HISS gives the (100) facet of orthorhombic Nb2WMo4 (#42) (4.7 Å thin film) a workfunction of 3.8 eV. hybrid DFT (HSE06) gives a Li-on-Au substitution in monoclinic SrMgAu2Ge2 (#12) (substitution level 1/8) (remark: doubtful) a D(E) averaged from about 0.4 eV below to about 0.4 eV above EF of 0.340 states/eV per atom. DFT (PBEsol) gives the (010) surface of Fe4Co3PtNi2 (Amm2) (5.4 Å film) a largest local magnetic moment (spin contribution) of 2.944 Bohr magnetons. DFT (PBEsol) predicts that the (010) facet of orthorhombic ordered InP0.8Sb0.2 (#44) (10.6 Å thin film) has an ionization potential of 4.6 eV. DFT (r2SCAN) predicts that a W-on-Mn substitution in triclinic MnPdO4 (#2) (substitution level 1/6) (remark: doubtful: the moment doesn't fit the electron count, so bands are partly filled on this k-mesh) has a total magnetic moment per cell of 3.954 Bohr magnetons and a largest local magnetic moment (spin contribution) of 2.650 Bohr magnetons. DFT (PBEsol) predicts that orthorhombic MnPt5Ni6 (#65) (remark: without LO-TO splitting) has an ω_max(Γ) of 254 cm^-1. HISS gives the (100) facet of tetragonal SrPd2Au4 (#139) (10.4 Å thin film) a D(E) averaged from about 0.2 eV below to about 0.2 eV above EF of 0.206 states/eV per atom. HSE03 predicts that a Sb-on-Sn substitution (site 2 of 2) in orthorhombic AgCu5Sn2 (#25) (Sb doping level: 25%) has a D(E) averaged from about 0.4 eV below to about 0.4 eV above EF of 0.201 states/eV per atom. EAM (force field) predicts that the (100) facet of monoclinic Ti4Ta4W3 (#12) (14.4 Å thin film) has a surface energy per unit area of 1.5 J m-2. hybrid DFT (HSE06) predicts that the (100) surface of Ra2ZrO4 (I4/mmm) (10.5 Å film) has a theoretical minimum vertical band gap of 3.388 eV. hybrid DFT (HSE06) predicts that tetragonal Cs4KCuO2S (#123) has a cell volume per atom of 34 Å3/atom. PET-OMAD-S (machine-learned potential) gives a neutral Al interstitial in monoclinic In3AlPAs3 (#6) (32 atoms per supercell, pure elements as reference) a defect formation energy of 1.7 eV. DD-PBE0 gives a Re-on-Ru substitution in rhombohedral Na4RuH6 (#167) (substitution level 1/4) (remark: doubtful) a theoretical largest Eg near the Fermi energy of 2.659 eV. DFT (r2SCAN) gives a Sb-on-Sn substitution in tetragonal Y4CSn2 (#139) (substitution level 1/10) a theoretical E_gap (HOMO-LUMO) of 0.000 eV. rev-vdW-DF2 predicts that a neutral missing Hf atom in CdI2-type hafnium ditelluride (supercell of 27 atoms, under hafnium-rich conditions) has a defect formation energy of 4.0 eV. hybrid DFT (HSE06) predicts that the (100) surface of FrAgF5 (C2/m) (13.3 Å film) has a D(E) averaged from about 0.2 eV below to about 0.2 eV above EF of 0.060 states/eV per atom.